DFT results

KTi₂F₇ (space group Amm2) was studied in r²SCAN+U, where its largest atomic moment equals 0.70 μB, its magnetisation equals 0.00 T and its lead of parallel spins over the best other order equals -22 meV per magnetic atom.
Within r²SCAN, GeReO4 (space group C2/m) is found to have a formation energy of -1.7 eV per atom.